When ordered Sn0.5Ge0.5S (P2_1/m, No. 11) is calculated with r²SCAN+rVV10, the magnetic moment per atom is 0.00 μB per atom. When (OF2)(PF5) (P1) is calculated with r²SCAN+rVV10, the magnetic moment per atom is 0.00 μB per atom. We ran r²SCAN+U on Ag4WO5 (I-4, No. 82) and found that its magnetic moment per atom is 0.00 μB per atom. We ran DFT (r2SCAN) on pyrite-type magnesium ditelluride and found that its magnetic moment per atom is 0.00 μB per atom.